- Ba3Mn3Zn3Se8S (C2/m), close pair: PBE0 (remark: not the ground state; doubtful: it includes the strain energy of another functional's geometry) E_int of the pair (< 0 for attraction) -0.016 eV